Computed values

| Crystal | Symmetry | Case | Theory | Remark | Result |
|---|---|---|---|---|---|
| amorphous oxide with a metal composition of In:Ga:Zn = 4:1:1 | - | In atom (bonded to 5 O; 2.70 Å from the defect) at interstitial H (charge -1; as a hydroxyl; nearest metals In at 2.6 Å, In at 2.7 Å, In at 2.7 Å, In at 2.7 Å and In at 2.7 Å) | r2SCAN | such values missed their lab check, which had only other elements; a learned potential made the glass; the structure isn't a minimum in HSE06; it may ionize in a larger cell; metals trap two of the electrons, and in HSE06 such forms are almost never as stable as charge +1 | quadrupole coupling C_Q of ¹¹⁵In -169 MHz; field-gradient asymmetry η 0.82 |
| clean (111) facet of Cu2O | - | etch step HBr(g) → Br (on 1 Cu) + H (on 1 O), with the surface's Cu-Cu formed, and Cu-Cu parted (HBr splitting its H-Br bond, starting over Cu and O), A_cell = 1.24 nm² | r²SCAN+rVV10 | not checked against measurements; the surface is metastable, as it has a lower form | reaction energy (from the separated reactants to the product) -2.07 eV |
| Br-terminated Ge(100)-(2×1) (one Br per dimer atom) | - | etch step (*Ge)GeBr3 + HBr(g) → *GeH + GeBr4(g) (HBr breaking the last Ge-Ge back bond; once the site has reacted with 2 HBr), A_cell = 1.28 nm² | RPBE//r²SCAN+rVV10 | r2SCAN+rVV10 missed its lab check on barriers; a barrierless path may exist; a higher saddle may lie on the way; includes the strain of a crowded layer; may include the relief of strain in an etched pit; the saddle covers only a later part of the step; the saddle covers only part of the step | reverse barrier (from the adsorbed products) 1.99 eV |
| cubic BAs | F-43m | As on B's site next to interstitial H, charge -1, C3v symmetry, local vibrational mode: the highest of 2, mainly a stretch of As-H | r2SCAN | - | isotope shift of the harmonic wavenumber (D in place of the defect's H) -538.0 cm-1; harmonic H/D wavenumber ratio (D in place of the defect's H) 1.409 |
| F_O defect in a-In-Ga-Zn-O with a cation ratio of In:Ga:Zn = 5:1:6 | - | - | HSE06 (relaxed in HSE06) | a learned potential made the glass; not checked against measurements; a lower hop is often missed; one hop doesn't show how mobile it is | standard deviation over sites of the lowest single-hop barrier (charge +1, F moves to another place) 0.57 eV |
| diffusion of Fe along the boundary of a Σ7 (321)[-111] symmetric tilt bicrystal of fcc Al | - | - | RPBE | the same calculation in r2SCAN missed its lab check; metastable, as the host can rebuild around the defect | segregation energy from its most stable site in bulk Al (negative if bound) -0.81 eV |
| slab model of the orthorhombic Pca21 HfO2 (101) surface (free-standing, 8 cation layers) | - | polar along c, each face carrying 3 HF per 36 Å² surface cell | r²SCAN+rVV10 | not checked against measurements; it may have no barrier to the lower form; only metastable | change from the bulk in the spacing between cation layers 1 and 2 (counted from the polarization's positive face) -4.6 %; change from the bulk in the spacing between cation layers 2 and 3 (counted from the polarization's positive face) 2.1 %; change from the bulk in the spacing between cation layers 3 and 4 (counted from the polarization's positive face) 2.0 %; change from the bulk in the spacing between cation layers 4 and 5 (counted from the polarization's positive face) 1.7 %; change from the bulk in the spacing between cation layers 5 and 6 (counted from the polarization's positive face) 1.5 %; change from the bulk in the spacing between cation layers 6 and 7 (counted from the polarization's positive face) 1.3 % |
| the gas-phase ligand exchange GaF3 + Ga(CH3)3 → Ga(CH3)F2 + Ga(CH3)2F | - | - | ωB97X-D3(BJ) | - | reaction entropy at 298 K and 1 bar 20.6 J/(mol K); zero-point contribution to the reaction enthalpy 2.1 kJ/mol |
| reaction SiC(CH3)(CHC(CH3)(O))(O)* → acac* + Si* on Rh(100) | - | acac: acetylacetonate | harmonic transition-state theory on r²SCAN+rVV10//rev-vdW-DF2 | the same calculation in rev-vdW-DF2 missed its lab check on barriers | log10 of the forward rate constant in s⁻¹ (200 °C) 11.4; log10 of the forward rate constant in s⁻¹ (300 °C) 11.7; log10 of the forward rate constant in s⁻¹ (400 °C) 11.8; log10 of the backward rate constant in s⁻¹ (300 °C, per site at unit coverages) -1.1 |
| Al2AsSb | P-4m2 | F in an interstitial position (F_i), chemically ordered alloy | HSE06 | not converged with the cell's size; a lower state may be missing; a charge may not be stable; this method missed its lab check on levels | zero phonon line (electron capture at charge 0) 1.08 eV; relaxation energy (electron capture at charge 0) 0.22 eV; mean phonon energy (electron capture at charge 0) 35 meV; classical barrier to nonradiative capture (electron capture at charge 0) 0.82 eV; emission peak if radiative (electron capture at charge 0) 0.86 eV; emission width at 300 K (electron capture at charge 0) 0.27 eV |
| Si2Ti | Fddd | isolated 1.07 nm thick (001) slab, axes a, b, c in increasing length, film of 5 atomic layers with an ordered Cl adsorbate layer of 5.1 atoms per nm² on top, conduction along [100] at 300 K | PBEsol on rescaled r²SCAN geometries | not checked against measurements; for the clean film: functionals differ widely on its moments | ratio to the clean film's ballistic conductance (along the same crystal direction) 0.804 |
| SiF3-N(CH3)2 cluster model of SiCN in the second intermediate state of silicon–nitrogen bond scission by OH⁻ in water | - | 3 further explicit waters, etchant at 1 mol/L, associative path; at this point: adduct | ωB97M-V/SMD//B3LYP-D4 | - | Si-N Wiberg bond order (bond to the leaving group) 0.41; intrinsic atomic orbital charge on the central Si 1.98 e; intrinsic atomic orbital charge on the leaving N -0.49 e; Si-O Wiberg bond order (new bond) 0.83 |
| HfZrO4 | Pc | Sr on Hf's site next to interstitial H, polar orthorhombic phase, Hf and Zr in alternate (001) planes, charge -1, atom: O with 1 H at 0.97 Å, 1 Hf at 2.10 Å, 1 Zr at 2.26 Å and 1 Sr at 2.43 Å, 1.0 Å from the defect | HSE06 ΔSCF on r²SCAN geometries | such values missed their lab check | core-level O 1s binding-energy shift (relative to the same site in the perfect crystal) 1.96 eV; core-level O 1s binding-energy shift (relative to the mean over O's sites in the perfect crystal) 1.72 eV |
| a free-standing (11-20) film of 10 cation layers cut from α (corundum, R-3c) Ga2O3 | - | indexed on a 5.0 × 5.0 × 13.4 Å cell, bare | r²SCAN+rVV10 | not checked against measurements | mean cation Bader charge in cation layer 1 (counted from the surface, mean of both faces) 1.91 e; mean cation Bader charge in cation layer 2 (counted from the surface, mean of both faces) 1.97 e; mean cation Bader charge in cation layer 3 (counted from the surface, mean of both faces) 1.98 e; mean cation Bader charge in cation layer 4 (counted from the surface, mean of both faces) 1.98 e; mean cation Bader charge in cation layer 5 (counted from the surface, mean of both faces) 1.98 e |
| reaction Al(N(CH3)2)2I* → Al(N(CH3)2)I* + N(CH3)2* on Al/Cu-terminated η2-CuAl(001) (axes b < c < a) | - | - | harmonic transition-state theory on rev-vdW-DF2 | this method missed its lab check on barriers; the barrier may be too low, as DFT didn't follow the whole path | log10 of the forward rate constant in s⁻¹ (200 °C) 2.8; log10 of the forward rate constant in s⁻¹ (300 °C) 4.7; log10 of the forward rate constant in s⁻¹ (400 °C) 6.1; log10 of the backward rate constant in s⁻¹ (300 °C, per site at unit coverages) 6.3; log10 of the reaction probability per collision from the gas (300 °C) 0.0 |
| amorphous In-Ga-Zn oxide (In:Ga:Zn = 2:1:3) | - | O atom (bonded to 2 In and 1 Zn; 3.99 Å from the defect) at an O vacancy (charge 0; the missing O was bonded to 3 In; nearest metals In at 1.9 Å, In at 2.0 Å, In at 2.6 Å, Ga at 2.7 Å and Ga at 3.2 Å) | r2SCAN | not checked against measurements; a learned potential made the glass; with the core hole its sign may differ | initial-state O 1s binding-energy shift (relative to its element's mean in the defect-free film) 0.11 eV; initial-state O 1s binding-energy shift (relative to the same atom without the defect) -0.14 eV |